{"compound": "Ce2PbH2", "space_group": "I4/mmm", "method": "r2SCAN", "heat of formation [eV atom⁻¹]": -0.74}
{"compound": "wurtz-stannite Ag2CdSiS4", "system": "(120) slab", "method": "r2SCAN+rVV10", "remark": "perhaps lowered by a distortion", "surface formation energy [J/m2]": 0.39}
{"compound": "Si", "observed": "bulk modulus 99 GPa (experimental reference value)", "method": "r2SCAN", "incompressibility [GPa]": 97}
{"compound": "tetragonal SrAgF4", "space_group": "I4/mcm", "method": "r2SCAN", "density [g/cm3]": 4.89, "decomposition energy ΔE_d (compound minus competing phases) [meV atom⁻¹]": -10, "crystal binding energy relative to isolated atoms [eV atom⁻¹]": 4.15}
{"compound": "KSi2O3N", "space_group": "P6322", "method": "r2SCAN", "density [g/cm3]": 2.71, "decomposition energy ΔE_d (compound minus competing phases) [meV atom⁻¹]": 14, "crystal binding energy relative to isolated atoms [eV atom⁻¹]": 5.76}
{"compound": "chalcopyrite-ordered Ga2SbAs", "method": "AFQMC on cohesion (with the RPA's size correction)", "auxiliary-field QMC cohesive energy E_coh [eV atom⁻¹]": 3.239, "correlation fraction of the cohesive energy (E_coh^corr/E_coh) [%]": 52}
{"compound": "rhombohedral Ni2InSbO6", "space_group": "R3", "method": "r2SCAN", "rigidity modulus [GPa]": 82, "E [GPa]": 214}
{"compound": "Fe3Ni4Al", "space_group": "I4/mmm", "method": "r2SCAN", "incompressibility [GPa]": 185}
{"compound": "monoclinic NaSr2AlP3", "space_group": "C2/m", "system": "(001) slab", "method": "r2SCAN", "surface formation energy [J/m2]": 0.75}
{"compound": "triclinic InSbO4·H2O", "space_group": "P-1", "method": "the RPA on the volume (on r2SCAN's orbitals)", "V_0 (RPA) [A^3/atom]": 12.10}
{"compound": "hexagonal Ni6Si2B", "space_group": "P-62m", "method": "r2SCAN", "heat of formation [eV atom⁻¹]": -0.47}
{"compound": "CrS", "space_group": "P63/mmc", "system": "(10-12) surface", "method": "r2SCAN", "WF [eV]": 4.29}
{"compound": "tetragonal TaNi9Sb2", "space_group": "P4/mmm", "method": "r2SCAN", "heat of formation [eV atom⁻¹]": -0.17}
{"compound": "CuIn3P2Te2", "space_group": "P-4m2", "method": "HSE06", "computed energy gap [eV]": 0.75}
{"compound": "KRuP", "space_group": "P4/nmm", "method": "r2SCAN+rVV10", "heat of formation [eV atom⁻¹]": -0.64}
{"compound": "monoclinic Ag3Ni3TeO8", "space_group": "C2/m", "method": "r2SCAN", "density [g/cm3]": 6.95, "decomposition energy ΔE_d (compound minus competing phases) [meV atom⁻¹]": 66, "crystal binding energy relative to isolated atoms [eV atom⁻¹]": 3.99, "density of states at the Fermi energy [per eV per atom]": 0.05}
{"compound": "cubic Hg3ZnS4", "space_group": "P-43m", "system": "gap: own, wavelength: 589, thickness: 500", "method": "r2SCAN+rVV10 with independent particles and r2SCAN+rVV10's gap", "spread in the absorption edge across light polarizations [eV]": 0.00, "linear absorption coefficient at a wavelength of 589 nm [per μm]": 9.66, "maximum theoretical power conversion efficiency (PCE) of a solar absorber layer 500 nm thick [%]": 9.1, "ε_∞ (IPA)": 9.09}
{"compound": "tetragonal Ta4NiGa", "space_group": "P4/mcc", "system": "(112) slab, spin polarisation off", "method": "r2SCAN", "WF [eV]": 4.30}
{"compound": "cubic Fe2ReAl", "space_group": "Fm-3m", "system": "(110) slab", "method": "r2SCAN", "WF [eV]": 4.79}
{"compound": "C15 CaNi2", "method": "r2SCAN, at 300 K with vibrations", "equilibrium volume at 300 K (r2SCAN + phonons) [A^3/atom]": 15.26}
{"compound": "rhombohedral K2SrBe2F8", "space_group": "R-3m", "method": "r2SCAN", "incompressibility [GPa]": 50}
{"compound": "orthorhombic SrCa3Pt", "space_group": "Cmmm", "method": "r2SCAN", "density [g/cm3]": 3.79, "decomposition energy ΔE_d (compound minus competing phases) [meV atom⁻¹]": 33, "crystal binding energy relative to isolated atoms [eV atom⁻¹]": 3.23, "density of states at the Fermi energy [per eV per atom]": 0.68}
{"compound": "monoclinic Ni3(PO4)(P2O7)", "space_group": "P21/c", "method": "r2SCAN+U", "total magnetic moment per atom [μB/atom]": 0.00}
{"compound": "Cu3Au-type MnPt3", "method": "r2SCAN", "rigidity modulus [GPa]": 94, "E [GPa]": 247}